Relaxed structures from a DFT study of the etch step (*N)2(*NH)SiF + HF(g) + MeOH(g) → (*N)2SiF2···*NH2 + CH3OH(g) (HF adding across the Si-N back bond (to *NH), with MeOH as the proton's relay) on β-Si3N4(0001) with 6.0 NH2 and 6.0 NH per nm²

They can include metastable forms, forms that only their symmetry keeps from distorting, and reference structures, such as a clean host or a free molecule. Many lattices were held, and may come from another functional. Learned potentials proposed many of the starting structures, and made any amorphous part.

A slab (1 C, 2 F, 48 H, 68 N, 1 O and 45 Si atoms), relaxed in r2SCAN+rVV10 with the first 60 atoms held:
165
Lattice="13.1581 0 0 -6.5791 11.3953 0 0 0 27.5" pbc="T T F"
H 10.907 0.976 6
H 6.859 1.361 6
H 1.971 1.461 6
H 4.328 4.775 6
H 0.28 5.159 6
H 8.55 5.26 6
H -2.251 8.573 6
H 6.859 8.958 6
H 1.971 9.058 6
H 4.546 1.866 6.36
H -0.657 2.727 6.36
H 9.269 3.005 6.359
H -2.033 5.664 6.36
H 5.922 6.525 6.36
H 2.689 6.803 6.359
H 4.546 9.463 6.36
H -0.657 10.323 6.36
H -3.89 10.602 6.359
N 8.772 0 7.197
Si 10.487 0.212 7.197
Si 7.731 1.379 7.197
Si 1.52 2.207 7.197
N -0.203 2.392 7.197
N 4.609 2.426 7.197
N 8.752 2.779 7.197
N 2.193 3.798 7.197
Si 3.908 4.011 7.197
Si 1.152 5.177 7.197
Si 8.099 6.006 7.197
N -1.97 6.225 7.197
N 6.376 6.191 7.197
N 2.173 6.577 7.197
N -4.386 7.597 7.197
Si -2.672 7.809 7.197
Si 7.731 8.975 7.197
Si 1.52 9.804 7.197
N -0.203 9.989 7.197
N 4.609 10.023 7.197
N -4.406 10.375 7.197
N 4.386 0 8.649
N 10.985 1.02 8.649
N 1.97 1.372 8.649
N 6.783 1.406 8.649
Si 5.059 1.591 8.649
Si -1.152 2.42 8.649
Si 9.251 3.586 8.649
N -2.193 3.799 8.649
N 4.406 4.818 8.649
N 0.203 5.205 8.649
N 8.549 5.171 8.649
Si -1.52 5.389 8.649
Si 5.427 6.218 8.649
Si 2.672 7.384 8.649
N 4.386 7.597 8.649
N -2.173 8.617 8.649
N 1.97 8.969 8.649
N 6.782 9.003 8.649
Si 5.059 9.188 8.649
Si -1.152 10.017 8.649
Si -3.908 11.183 8.649
N 8.773 0 10.135
Si 10.491 0.197 10.09
Si 7.736 1.392 10.104
Si 1.509 2.215 10.09
N -0.22 2.389 10.099
N 4.614 2.412 10.095
N 8.766 2.789 10.101
N 2.191 3.801 10.119
Si 3.911 3.999 10.101
Si 1.157 5.192 10.105
Si 8.086 6.004 10.107
N -1.958 6.213 10.092
N 6.36 6.181 10.095
N 2.18 6.592 10.09
N 8.772 7.595 10.123
Si -2.667 7.797 10.101
Si 7.739 8.983 10.1
Si 1.501 9.804 10.102
N -0.222 9.993 10.097
N 4.617 10.01 10.094
N -4.406 10.392 10.095
N 1.948 1.386 11.544
Si 2.671 7.4 11.548
N -2.179 8.607 11.55
N 6.793 9.006 11.549
Si 5.081 9.165 11.544
N 10.996 1.001 11.554
N 6.788 1.406 11.555
Si 5.068 1.584 11.555
Si -1.163 2.419 11.556
Si 9.251 3.607 11.563
N 4.401 4.793 11.557
N 0.223 5.219 11.561
N 8.538 5.178 11.561
Si -1.495 5.399 11.559
Si 5.418 6.191 11.56
N 4.39 7.587 11.636
N 1.951 8.975 11.555
Si -1.177 10.008 11.556
Si -3.927 11.196 11.561
N 4.372 0.002 11.65
N -2.183 3.805 11.653
Si 10.43 0.173 12.946
N 4.544 2.453 12.933
N 8.763 2.71 12.922
N 6.419 6.185 12.94
N -2.021 6.27 12.925
N 2.181 6.538 12.926
N -0.173 10.013 12.938
N 4.549 10.023 12.93
N -4.459 10.344 12.935
Si 7.713 1.374 13.024
Si 1.532 2.238 12.974
N -0.174 2.404 12.977
Si 3.883 4.029 13.028
Si 1.143 5.193 13.048
Si 8.116 6.001 13.035
Si -2.695 7.839 13.018
Si 7.713 8.957 13.02
Si 1.513 9.788 13.022
N 2.174 3.804 13.158
N 8.763 7.601 13.164
N 2.175 11.386 13.177
H -0.484 3.13 13.627
H -2.421 5.638 13.62
H 2.914 6.52 13.635
H 6.067 6.837 13.642
H 4.106 9.381 13.592
H -0.523 10.659 13.646
H 4.291 1.827 13.691
H -3.821 10.448 13.719
H 9.264 2.909 13.79
H 11.999 1.334 14.269
F 2.001 1.403 14.263
N 4.304 4.91 14.441
N -2.255 8.723 14.432
N 6.708 8.847 14.42
N 2.083 8.975 14.435
N 11.07 0.925 14.462
N 6.742 1.33 14.45
N 8.693 5.242 14.458
N 0.248 5.272 14.486
H -0.509 5.938 14.533
H 6.141 2.134 14.579
H 5.277 5.088 14.642
H 1.77 8.023 14.582
H -1.273 8.884 14.607
H 6.056 9.597 14.589
H 8.525 4.302 14.782
H 10.429 1.709 14.953
H 0.101 4.513 15.142
H 11.19 0.186 15.152
H 8.907 5.854 15.232
H 7.325 1.223 15.275
H 3.776 4.671 15.271
H -2.734 8.438 15.276
H 7.198 8.587 15.266
H 1.982 9.519 15.283
F 9.715 2.664 15.579
H 11.191 3.171 16.039
O -0.989 3.253 16.167
H 12.229 1.429 17.19
C -0.616 2.479 17.289
H 0.473 2.5 17.365
H -1.041 2.873 18.22

A slab (1 C, 2 F, 48 H, 68 N, 1 O and 45 Si atoms), relaxed in r2SCAN+rVV10 with the first 60 atoms held:
165
Lattice="13.1581 0 0 -6.5791 11.3953 0 0 0 27.5" pbc="T T F"
H 10.907 0.976 6
H 6.859 1.361 6
H 1.971 1.461 6
H 4.328 4.775 6
H 0.28 5.159 6
H 8.55 5.26 6
H -2.251 8.573 6
H 6.859 8.958 6
H 1.971 9.058 6
H 4.546 1.866 6.36
H -0.657 2.727 6.36
H 9.269 3.005 6.359
H -2.033 5.664 6.36
H 5.922 6.525 6.36
H 2.689 6.803 6.359
H 4.546 9.463 6.36
H -0.657 10.323 6.36
H -3.89 10.602 6.359
N 8.772 0 7.197
Si 10.487 0.212 7.197
Si 7.731 1.379 7.197
Si 1.52 2.207 7.197
N -0.203 2.392 7.197
N 4.609 2.426 7.197
N 8.752 2.779 7.197
N 2.193 3.798 7.197
Si 3.908 4.011 7.197
Si 1.152 5.177 7.197
Si 8.099 6.006 7.197
N -1.97 6.225 7.197
N 6.376 6.191 7.197
N 2.173 6.577 7.197
N -4.386 7.597 7.197
Si -2.672 7.809 7.197
Si 7.731 8.975 7.197
Si 1.52 9.804 7.197
N -0.203 9.989 7.197
N 4.609 10.023 7.197
N -4.406 10.375 7.197
N 4.386 0 8.649
N 10.985 1.02 8.649
N 1.97 1.372 8.649
N 6.783 1.406 8.649
Si 5.059 1.591 8.649
Si -1.152 2.42 8.649
Si 9.251 3.586 8.649
N -2.193 3.799 8.649
N 4.406 4.818 8.649
N 0.203 5.205 8.649
N 8.549 5.171 8.649
Si -1.52 5.389 8.649
Si 5.427 6.218 8.649
Si 2.672 7.384 8.649
N 4.386 7.597 8.649
N -2.173 8.617 8.649
N 1.97 8.969 8.649
N 6.782 9.003 8.649
Si 5.059 9.188 8.649
Si -1.152 10.017 8.649
Si -3.908 11.183 8.649
N 8.775 0.003 10.121
Si 10.493 0.204 10.102
Si 7.74 1.39 10.102
Si 1.506 2.216 10.088
N -0.22 2.39 10.099
N 4.618 2.412 10.098
N 8.762 2.795 10.098
N 2.191 3.801 10.118
Si 3.913 3.999 10.105
Si 1.158 5.19 10.101
Si 8.086 6.002 10.103
N -1.959 6.208 10.099
N 6.362 6.187 10.094
N 2.176 6.592 10.094
N -4.383 7.594 10.128
Si -2.661 7.794 10.102
Si 7.743 8.981 10.086
Si 1.509 9.807 10.105
N -0.219 9.988 10.095
N 4.62 10.015 10.091
N -4.401 10.389 10.095
N 1.967 1.387 11.536
Si 5.406 6.201 11.549
Si 2.665 7.41 11.548
N 6.791 9.002 11.537
Si 5.065 9.175 11.541
N 10.999 0.992 11.563
N 6.8 1.409 11.556
Si 5.082 1.584 11.558
Si -1.159 2.399 11.567
Si 9.246 3.602 11.565
N 4.404 4.795 11.56
N 0.222 5.217 11.56
N 8.535 5.18 11.562
Si -1.498 5.384 11.563
N 4.383 7.595 11.609
N -2.174 8.6 11.557
N 1.958 8.984 11.559
Si -1.162 10.002 11.557
Si -3.91 11.205 11.551
N -2.187 3.794 11.662
N -2.193 11.393 11.651
N 4.574 2.45 12.939
N 8.744 2.726 12.945
N 6.42 6.247 12.922
N -2.01 6.254 12.944
N 2.186 6.528 12.929
Si 7.76 8.951 12.945
N -0.168 9.995 12.943
N 4.59 10.035 12.94
N -4.435 10.342 12.931
Si 10.482 0.206 13.024
Si 7.732 1.347 13.02
Si 1.548 2.24 12.968
N -0.145 2.402 12.957
Si 3.911 4.021 13.049
Si 1.158 5.173 13.023
Si 8.103 6.006 13.027
Si -2.673 7.828 13.025
Si 1.525 9.797 13.046
N 2.199 3.807 13.15
N -4.387 7.598 13.173
N 2.204 11.381 13.15
H 9.497 2.682 13.633
H -0.468 3.106 13.624
H -2.425 5.625 13.632
H -0.518 10.653 13.64
H 4.336 1.832 13.707
H 5.911 6.63 13.72
H 2.784 6.752 13.72
H 4.359 9.374 13.683
H -3.745 10.383 13.68
F 2.022 1.398 14.253
N 10.914 1.098 14.435
N 6.749 1.256 14.436
N 0.172 5.089 14.434
N 8.652 5.209 14.45
N -2.272 8.72 14.447
N 4.473 4.682 14.53
N 1.833 9 14.537
N 6.787 9.078 14.482
H 11.882 1.342 14.586
H 8.373 4.251 14.608
H 5.487 4.69 14.573
H -0.504 5.821 14.599
H 1.34 8.117 14.616
H 5.859 8.458 14.61
H -1.3 8.931 14.63
H 6.479 10.045 14.589
H 6.166 2.038 14.696
H 4.169 5.604 14.829
F 4.694 7.766 14.821
H 2.784 8.838 14.858
H 7.204 0.844 15.24
H 10.454 0.805 15.287
H 0.662 4.823 15.278
H 8.596 5.777 15.288
H -2.743 8.385 15.278
H 7.401 8.828 15.266
H 6.065 6.914 16.407
O 7.997 7.522 16.696
C 6.799 6.914 17.215
H 8.609 7.646 17.427
H 6.993 5.887 17.54
H 6.395 7.493 18.05

A slab (1 C, 2 F, 48 H, 68 N, 1 O and 45 Si atoms), relaxed in r2SCAN+rVV10 with the first 60 atoms held:
165
Lattice="13.1581 0 0 -6.5791 11.3953 0 0 0 27.5" pbc="T T F"
H 10.907 0.976 6
H 6.859 1.361 6
H 1.971 1.461 6
H 4.328 4.775 6
H 0.28 5.159 6
H 8.55 5.26 6
H -2.251 8.573 6
H 6.859 8.958 6
H 1.971 9.058 6
H 4.546 1.866 6.36
H -0.657 2.727 6.36
H 9.269 3.005 6.359
H -2.033 5.664 6.36
H 5.922 6.525 6.36
H 2.689 6.803 6.359
H 4.546 9.463 6.36
H -0.657 10.323 6.36
H -3.89 10.602 6.359
N 8.772 0 7.197
Si 10.487 0.212 7.197
Si 7.731 1.379 7.197
Si 1.52 2.207 7.197
N -0.203 2.392 7.197
N 4.609 2.426 7.197
N 8.752 2.779 7.197
N 2.193 3.798 7.197
Si 3.908 4.011 7.197
Si 1.152 5.177 7.197
Si 8.099 6.006 7.197
N -1.97 6.225 7.197
N 6.376 6.191 7.197
N 2.173 6.577 7.197
N -4.386 7.597 7.197
Si -2.672 7.809 7.197
Si 7.731 8.975 7.197
Si 1.52 9.804 7.197
N -0.203 9.989 7.197
N 4.609 10.023 7.197
N -4.406 10.375 7.197
N 4.386 0 8.649
N 10.985 1.02 8.649
N 1.97 1.372 8.649
N 6.783 1.406 8.649
Si 5.059 1.591 8.649
Si -1.152 2.42 8.649
Si 9.251 3.586 8.649
N -2.193 3.799 8.649
N 4.406 4.818 8.649
N 0.203 5.205 8.649
N 8.549 5.171 8.649
Si -1.52 5.389 8.649
Si 5.427 6.218 8.649
Si 2.672 7.384 8.649
N 4.386 7.597 8.649
N -2.173 8.617 8.649
N 1.97 8.969 8.649
N 6.782 9.003 8.649
Si 5.059 9.188 8.649
Si -1.152 10.017 8.649
Si -3.908 11.183 8.649
N 8.773 0.001 10.125
Si 10.496 0.199 10.107
Si 7.741 1.389 10.097
Si 1.506 2.216 10.089
N -0.22 2.389 10.097
N 4.617 2.415 10.094
N 8.759 2.794 10.095
N 2.192 3.805 10.123
Si 3.914 4.001 10.102
Si 1.16 5.195 10.101
Si 8.084 6.006 10.103
N -1.959 6.214 10.093
N 6.358 6.184 10.097
N 2.182 6.595 10.097
N -4.385 7.595 10.124
Si -2.668 7.797 10.098
Si 7.735 8.981 10.102
Si 1.51 9.806 10.102
N -0.217 9.988 10.095
N 4.619 10.008 10.094
N -4.402 10.387 10.097
N 1.973 1.393 11.537
Si 9.254 3.611 11.549
Si -1.166 10.01 11.549
N 4.384 0 11.634
N 10.985 0.997 11.563
N 6.793 1.417 11.551
Si 5.072 1.584 11.551
Si -1.168 2.395 11.562
N -2.185 3.798 11.647
N 4.413 4.791 11.563
N 0.218 5.222 11.555
N 8.539 5.184 11.557
Si -1.501 5.385 11.553
Si 5.417 6.202 11.562
Si 2.667 7.405 11.561
N -2.179 8.609 11.553
N 1.953 8.979 11.557
N 6.795 8.99 11.552
Si 5.077 9.182 11.556
Si -3.916 11.2 11.552
N 4.386 7.592 11.652
N -0.154 2.405 12.946
N 4.543 2.434 12.941
N 8.748 2.746 12.926
N 6.422 6.203 12.946
N -2.019 6.255 12.929
N 2.166 6.533 12.945
N -0.157 10.003 12.93
N 4.573 10.056 12.928
N -4.451 10.352 12.927
Si 7.749 1.373 12.995
Si 1.53 2.239 12.962
Si 3.897 4.018 13.027
Si 1.14 5.171 13.021
Si 8.119 6.003 13.03
Si -2.698 7.822 12.999
Si 7.712 8.974 13.028
Si 1.543 9.809 13.025
Si 10.482 0.228 13.051
N 8.764 0.006 13.165
N 2.19 3.804 13.168
N 8.765 7.607 13.179
H -0.488 3.09 13.626
H -2.453 5.622 13.604
H 2.918 6.495 13.634
H 6.08 6.879 13.63
H 4.258 1.784 13.672
H 9.443 2.781 13.668
H 4.226 9.429 13.652
H -0.588 10.493 13.706
H -4.033 10.7 13.782
F 1.993 1.411 14.262
H 6.21 2.356 14.388
N 4.335 4.904 14.439
N 0.138 5.068 14.419
N 8.709 5.215 14.444
N 6.726 8.903 14.44
N 2.082 9.002 14.441
N 10.925 1.013 14.49
N 6.86 1.577 14.497
N -2.162 8.62 14.476
H 5.31 5.127 14.581
H -0.555 5.784 14.577
H 1.803 8.051 14.629
H -1.155 8.543 14.594
H 6.106 9.681 14.624
H 11.862 1.339 14.658
H 8.46 4.269 14.702
H 6.286 0.799 14.825
H -2.241 10.315 14.835
O -2.118 11.288 15.037
H 10.248 1.331 15.172
H 3.893 4.591 15.293
H 0.601 4.787 15.273
H 8.742 5.8 15.268
H -2.61 8.168 15.27
H 7.211 8.617 15.28
H 2.176 9.563 15.276
H 7.881 2.004 15.441
F 8.663 2.384 16
C 3.932 0.158 16.328
H -3.725 11.358 16.368
H 4.089 1.218 16.544
H -2.141 10.964 17.104

A slab (1 F, 43 H, 68 N and 45 Si atoms), relaxed in r2SCAN+rVV10 with the first 60 atoms held:
157
Lattice="13.1581 0 0 -6.5791 11.3953 0 0 0 27.5" pbc="T T F"
H 10.907 0.976 6
H 6.859 1.361 6
H 1.971 1.461 6
H 4.328 4.775 6
H 0.28 5.159 6
H 8.55 5.26 6
H -2.251 8.573 6
H 6.859 8.958 6
H 1.971 9.058 6
H 4.546 1.866 6.36
H -0.657 2.727 6.36
H 9.269 3.005 6.359
H -2.033 5.664 6.36
H 5.922 6.525 6.36
H 2.689 6.803 6.359
H 4.546 9.463 6.36
H -0.657 10.323 6.36
H -3.89 10.602 6.359
N 8.772 0 7.197
Si 10.487 0.212 7.197
Si 7.731 1.379 7.197
Si 1.52 2.207 7.197
N -0.203 2.392 7.197
N 4.609 2.426 7.197
N 8.752 2.779 7.197
N 2.193 3.798 7.197
Si 3.908 4.011 7.197
Si 1.152 5.177 7.197
Si 8.099 6.006 7.197
N -1.97 6.225 7.197
N 6.376 6.191 7.197
N 2.173 6.577 7.197
N -4.386 7.597 7.197
Si -2.672 7.809 7.197
Si 7.731 8.975 7.197
Si 1.52 9.804 7.197
N -0.203 9.989 7.197
N 4.609 10.023 7.197
N -4.406 10.375 7.197
N 4.386 0 8.649
N 10.985 1.02 8.649
N 1.97 1.372 8.649
N 6.783 1.406 8.649
Si 5.059 1.591 8.649
Si -1.152 2.42 8.649
Si 9.251 3.586 8.649
N -2.193 3.799 8.649
N 4.406 4.818 8.649
N 0.203 5.205 8.649
N 8.549 5.171 8.649
Si -1.52 5.389 8.649
Si 5.427 6.218 8.649
Si 2.672 7.384 8.649
N 4.386 7.597 8.649
N -2.173 8.617 8.649
N 1.97 8.969 8.649
N 6.782 9.003 8.649
Si 5.059 9.188 8.649
Si -1.152 10.017 8.649
Si -3.908 11.183 8.649
N 8.773 0 10.131
Si 10.494 0.199 10.102
Si 7.739 1.39 10.101
Si 1.508 2.215 10.089
N -0.218 2.391 10.097
N 4.616 2.414 10.095
N 8.762 2.792 10.095
N 2.193 3.803 10.124
Si 3.914 4 10.101
Si 1.158 5.193 10.1
Si 8.086 6.006 10.102
N -1.962 6.21 10.094
N 6.36 6.187 10.095
N 2.18 6.593 10.095
N -4.385 7.596 10.127
Si -2.665 7.797 10.102
Si 7.737 8.984 10.102
Si 1.505 9.805 10.101
N -0.22 9.991 10.095
N 4.617 10.009 10.094
N -4.401 10.389 10.094
N 1.971 1.388 11.535
N 4.384 0 11.649
N 10.991 1 11.558
N 6.794 1.419 11.555
Si 5.075 1.584 11.553
Si -1.161 2.402 11.562
Si 9.249 3.602 11.557
N 4.41 4.799 11.557
N 0.214 5.217 11.554
N 8.535 5.175 11.555
Si -1.506 5.388 11.558
Si 5.418 6.206 11.558
Si 2.667 7.402 11.556
N 4.385 7.595 11.648
N -2.172 8.603 11.554
N 1.952 8.974 11.555
N 6.793 9.005 11.552
Si 5.077 9.182 11.555
Si -1.166 10.004 11.557
Si -3.915 11.195 11.555
N -2.187 3.795 11.656
N 4.557 2.453 12.935
N 8.751 2.727 12.937
N 6.421 6.213 12.941
N -2.017 6.26 12.935
N 2.169 6.528 12.939
N -0.158 10.013 12.936
N 4.562 10.048 12.935
N -4.44 10.343 12.929
Si 10.476 0.223 13.021
Si 7.724 1.363 13.016
Si 1.54 2.231 12.964
N -0.148 2.397 12.952
Si 3.897 4.029 13.021
Si 1.14 5.168 13.017
Si 8.119 6.012 13.017
Si -2.686 7.835 13.022
Si 7.718 8.968 13.021
Si 1.536 9.805 13.019
N 8.77 0 13.18
N 2.191 3.802 13.164
N -4.39 7.604 13.176
H 9.508 2.683 13.621
H -0.477 3.093 13.626
H -2.43 5.629 13.623
H 2.923 6.486 13.626
H 6.089 6.903 13.617
H 4.162 9.413 13.626
H -0.515 10.667 13.633
H 4.28 1.823 13.68
H -3.8 10.445 13.712
F 2.031 1.408 14.256
N 10.909 1.126 14.43
N 6.73 1.309 14.434
N 4.328 4.919 14.432
N 0.141 5.076 14.42
N 8.685 5.181 14.423
N -2.238 8.719 14.434
N 6.715 8.881 14.427
N 2.094 8.978 14.428
H 11.891 1.307 14.589
H 6.136 2.107 14.614
H 8.374 4.229 14.562
H 5.304 5.148 14.567
H -0.528 5.818 14.576
H 1.777 8.029 14.576
H -1.255 8.893 14.593
H 6.082 9.656 14.575
H 10.452 0.814 15.277
H 7.232 1.043 15.271
H 3.89 4.604 15.287
H 0.619 4.812 15.271
H 8.631 5.719 15.279
H -2.705 8.427 15.282
H 7.227 8.671 15.275
H 2.055 9.52 15.281
